{"formula": "trinickel aluminide", "sg": "Pm3̄m", "case": "one Cl atom captured by the Ni monovacancy, Cl adjacent to 4 Ni and 4 Al, including the cost of creating the Ni vacancy, relative to gas-phase Cl₂ and pure nickel", "xc": "PBEsol on rescaled r²SCAN geometries", "remark": "not checked against measurements; run without spin, though r2SCAN would give the crystal moments", "dissolution energy neglecting zero-point vibrations [eV]": 1.86, "impurity solution energy after r2SCAN zero-point correction [eV]": 1.89}